Computed values

diamond cubic silicon, substitutional B adjacent to a Mn interstitial defect, spin-5/2 defect with charge +1 in a roughly C_3v configuration / r2SCAN on HSE06 geometries / summed spin population Σρ(B): 0.07 electrons / summed spin population Σρ(Mn): 3.82 electrons / summed spin population Σρ(Si): 1.10 electrons
3C-silicon carbide, B substituting for C, 3C, q = +1, S = 1, ~C_3v / r2SCAN on HSE06 geometries (remark: the ground state is unsure) / summed spin population Σρ(B): 0.54 electrons / summed spin population Σρ(C): 1.14 electrons / summed spin population Σρ(Si): 0.32 electrons
BN (F-43m), C on N's site, charge 0, spin 1/2, about C3v symmetry / r2SCAN on HSE06 geometries / summed spin population Σρ(B): 0.19 electrons / summed spin population Σρ(C): 0.34 electrons / summed spin population Σρ(N): 0.48 electrons
alpha-quartz silica, B substituting for Si adjacent to a H interstitial defect, defect charge -1, electron spin 1/2, point symmetry ~C1 / PBEsol on HSE06 geometries (remark: this charge is never the stable one) / summed spin population Σρ(B): 0.00 electrons / summed spin population Σρ(H): 0.77 electrons / summed spin population Σρ(O): 0.21 electrons / summed spin population Σρ(Si): 0.01 electrons